## unsupported (100) nanosheet comprising 8 cationic layers of t-ZrO2 (P42/nmc), 2 adsorbed H2O per face per 37 Å² surface unit cell, indices based on a 3.6 × 3.6 × 5.2 Å unit cell
r2SCAN on r2SCAN+rVV10 geometries results
remark: the same calculation in r2SCAN+rVV10 missed its lab check
surface energy (mean of both faces, relative to the crystal and free H2O at 0 K): 0.2 J/m2

## a free-standing (-111) film of 5 cation layers cut from monoclinic (P21/c) HfO2, bare
PBEsol on r2SCAN+rVV10 geometries results
remark: not checked against measurements
surface energy (mean of both faces): 1.2 J/m2
energy relative to the bulk monoclinic (P21/c) phase: 320.4 meV per cation
magnitude of the difference between its faces' vacuum levels: 0.00 eV

## slab model of the orthorhombic Pbcn Hf0.5Zr0.5O2 (101) surface (free-standing, 5 cation layers), orientation given in the axes of a 4.9 × 5.7 × 5.2 Å cell, Hf planes alternating with Zr planes, both faces clean
one-shot HSE06 on r2SCAN+rVV10 orbitals and geometries results
remark: not checked against measurements; it may have no barrier to the lower form; only metastable
surface energy (mean of both faces): 1.6 J/m2
energy relative to the bulk monoclinic (P21/c) phase: 894.4 meV per cation